DFT results

Calculations on I at the Te position (ITe) (site 1 of 3) in triclinic Hg6SSe2Te3 in P1 (1 in every 9 substituted) with PBEsol yield a substitution energy of -0.22 eV.
With r2SCAN, we obtain for S at the Sn position (SSn) in antiperovskite Ca3SnO (1 in every 7 substituted) a substitution energy of 0.51 eV.
Calculations on Zr at the Ti position (ZrTi) (13-fold site) in hexagonal Ti6FeIn2 in P-62m (1 in every 18 substituted) with PBEsol yield a substitution energy of 0.00 eV.
Calculations on Se at the Te position (SeTe) in tetragonal Sc2Pd9Te in P4/mmm (1 in every 4 substituted) with r2SCAN yield a substitution energy of 0.51 eV.
With r2SCAN+rVV10, we obtain for Mn at the Cu position (MnCu) in tetragonal AgCu2PS4 in I-42m (1 in every 8 substituted) a substitution energy of 0.02 eV.
Calculations on Ni at the Pd position (NiPd) in tetragonal PdAl5 in I4/mcm (1 in every 8 substituted) with PBEsol yield a substitution energy of 0.44 eV.
With PET-OMat-S+D3(BJ) (machine-learned potential), we obtain for P at the C position (PC) (site 2 of 2) in orthorhombic C3N in Cmmm (1 in every 24 substituted) a substitution energy of 3.08 eV.
With PET-OMat-S (machine-learned potential), we obtain for Ge at the Ga position (GeGa) in tetragonal Cu2InGaSe4 in I-42m (1 in every 4 substituted) a substitution energy of 1.30 eV.
With HSE06, we obtain for V substituting for W in WP2 in C2/m (1 in 12) a substitution energy of -0.89 eV.
Calculations on S substituting for Te (site 1 of 2) in CsLaTe2 in R3m (1 in 14) with r2SCAN+D4 yield a substitution energy of -0.79 eV.
Calculations on Pd at the Ru position (PdRu) in tetragonal Ca2RuIr3Si4 in P-4m2 (1 in every 4 substituted) with r2SCAN yield a substitution energy of -0.22 eV.
Calculations on Re substituting for Mo in TaMoFe4 in F-43m (1 in 4) with r2SCAN+rVV10 (remark: doubtful: it includes the strain energy of another functional's geometry) yield a substitution energy of -0.20 eV.